Crystal; Symmetry; Theory; Remark; Result
Ga2InPSb2; I-4m2; DFT (PBEsol); -; ΔEf -0.1 eV/atom
ordered KTa0.5Nb0.5O3; P4/mmm; DFT (PBEsol); without LO-TO splitting; highest-frequency Γ mode without LO–TO splitting 819 cm-1